First-principles data

MnFePBr (space group Pmm2), freestanding sheet, 2-layer stack
functional: rVV10
calculated band gap: 0.0 eV